Ca9In2O12 [P-1]; HSE; computed least direct gap 4.80 eV
CuScW2O8 [C2/c]; HSE; computed least direct gap 2.03 eV; computed band gap with spin-orbit coupling 1.83 eV
Mg3Hg2Be5F20 [Fddd]; HSE; computed least direct gap 6.18 eV
ZnGaS2Cl [P-3m1]; HSE; computed least direct gap 0.43 eV
BePtBr6 [P1]; r²SCAN; computed least direct gap 1.49 eV
Ba5(BO3)3Br [C222_1]; HSE; computed least direct gap 5.59 eV
Cu3GaAl10O18 [P1]; r²SCAN; computed least direct gap 2.60 eV
GaAlS3 [Cc]; HSE; computed least direct gap 3.40 eV
YSc3C3 [R3c]; r²SCAN; computed least direct gap 0.69 eV
SrLaAlZrO6 [R3]; HSE; computed least direct gap 5.95 eV; computed band gap with spin-orbit coupling 5.77 eV
MgSnAs2 [P-4m2]; HSE; computed least direct gap 0.64 eV; computed band gap with spin-orbit coupling 0.54 eV
NaCaPO4 [Pnma]; HSE; computed least direct gap 6.69 eV
CaGe(BO3)2 [R-3]; HSE; computed least direct gap 6.94 eV
calcium metagermanate [R-3]; HSE; computed least direct gap 6.19 eV; computed band gap with spin-orbit coupling 5.82 eV; density 4.62 g/cm³; energy above competing phases 96 meV/atom; vs lab value: CaGeO3 (perovskite, Pnma): density 5.17 g/cm³
Zn4PS2I [I-4]; HSE; computed least direct gap 2.70 eV; density 4.43 g/cm³
SrLa3Ta2V2O12 [P1]; r²SCAN; computed least direct gap 0.50 eV